Simulation summary

formula; space group; theory; computed electronic band gap [eV]
FePt2Zn; P4/mmm; BLYP; 0.00
Cs2RbScF6; Fm-3m; HSE06; 8.65